First-principles data

Task: estimate the DFT-r2SCAN result for the (010) surface of TiSi (Cmmm) (8.4 Å film).
Answer: density of states within about 0.2 eV of the Fermi energy 0.756 states/eV per atom

Q: What does DFT-PBEsol give for the CoAuSi4(11-20) surface (R-3m) (slab thickness = 3.9 Å)?
A: The density of states within about 0.2 eV of the Fermi energy is 0.509 states/eV per atom.

Task: estimate the DFT-PBEsol result for IrPdSi2 (Pmn2_1).
Answer: density of states within about 0.2 eV of the Fermi energy 0.176 states/eV per atom

Q: What does DFT-PBE give for the ZrWTe8(110) surface (P422) (slab thickness = 9.1 Å)?
A: The density of states within about 0.2 eV of the Fermi energy is 0.431 states/eV per atom.

Task: estimate the DFT-PBE result for the NbW2Mo(010) surface (Imm2) (slab thickness = 9.1 Å).
Answer: density of states within about 0.2 eV of the Fermi energy 0.714 states/eV per atom

Q: What does r2SCAN+rVV10 give for a (001) film of Cu (about 14 Å thick, with Ru for the outermost Cu) (remark: doubtful)?
A: The density of states within about 0.2 eV of the Fermi energy is 0.719 states/eV per atom.

Task: estimate the DFT-PBE result for a thin film exposing the (001) face of LaSe (approximately 9 Å thick, with Mn on the outermost La sites).
Answer: density of states within about 0.2 eV of the Fermi energy 0.447 states/eV per atom, spin polarization near the Fermi level -69.88 % and max. atomic spin moment m_s 4.315 μB

Task: estimate the DFT-PBEsol result for the (11-20) surface of NaMoO2 (R-3m) (7.1 Å film).
Answer: density of states within about 0.2 eV of the Fermi energy 0.248 states/eV per atom

Q: What does RPBE give for OsPtO4 (Cmmm)?
A: The density of states within about 0.2 eV of the Fermi energy is 0.494 states/eV per atom.

Task: estimate the DFT-PBE result for L1₀-ordered AuAg.
Answer: density of states within about 0.2 eV of the Fermi energy 0.296 states/eV per atom and Fermi velocity averaged over the Fermi surface 12.25 10⁵ m/s

Task: estimate the WC result for the HfVSi4(010) surface (Amm2) (slab thickness = 3.6 Å).
Answer: density of states within about 0.2 eV of the Fermi energy 1.270 states/eV per atom

Task: estimate the RPBE result for HfTiSi4 (F222).
Answer: density of states within about 0.2 eV of the Fermi energy 0.342 states/eV per atom

Experiment gives CoFe (Pm-3m) an ordered moment of 2.9 μB (for Fe).
Task: estimate the DFT-PBE result for B2 CoFe (Pm-3m).
Answer: density of states within about 0.2 eV of the Fermi energy 0.724 states/eV per atom, Fermi velocity averaged over the Fermi surface 3.818 10⁵ m/s, spin polarization near the Fermi level -56.62 % and max. atomic spin moment m_s 2.780 μB

Q: What does PW91 give for the HfTiC2(110) surface (P4/mmm) (slab thickness = 4.5 Å)?
A: The density of states within about 0.2 eV of the Fermi energy is 0.124 states/eV per atom.

Task: estimate the DFT-PBEsol result for a thin film exposing the (100) face of WGeSi (thickness t ≈ 8 Å).
Answer: density of states within about 0.2 eV of the Fermi energy 0.547 states/eV per atom

Task: estimate the DFT-PBE result for the VWGe2Si2(010) surface (Cmmm) (slab thickness = 12.0 Å).
Answer: density of states within about 0.2 eV of the Fermi energy 0.531 states/eV per atom